Calculated properties

formula & space group & case & functional & remark & result \\
\hline
orthorhombic HfO8Zr3 & No. 38 & +1.5% equibiaxial strain in (001), other strain components zero & DFT-LDA & doubtful: it includes the strain energy of another functional's geometry & energy relative to the unstrained cell 36.70 meV/atom \\
orthorhombic Ba2S3Zn & No. 62 & -1.5% equibiaxial strain in (001), other strain components zero & WC & - & mean electron effective mass 0.52 electron masses \\
orthorhombic InN5Sc3Y & No. 63 & - & DFT (PBEsol) & - & formation energy -1.5 eV per atom \\
rhombohedral BrKO3 & No. 160 & uniaxial strain ε = +0.8% along [1-100] & PBE0@PBE & - & theoretical smallest direct gap 6.290 eV \\